PBEsol run on a (110) superlattice of perovskite SrTiO3 and BaZrO3, 2 and 2 cation planes in turn, stress-free (remark: not checked against measurements) finished: energy relative to 0.5 perovskite SrTiO3 + 0.5 perovskite BaZrO3 = 121.8 meV per formula unit